Calculations on (benzene)(1,3-cyclohexadiene)ruthenium adsorbed on bare θ-TaN(0001), ending in Ta (adsorbed as the whole molecule, 1.12 per square nanometre) with vdW-DF2 (remark: partly dissociated, with a bond stretched by over 18%; the surface is metastable, as it has a lower form) yield a shortest adsorbate–surface Ru–Ta distance of 2.70 Å.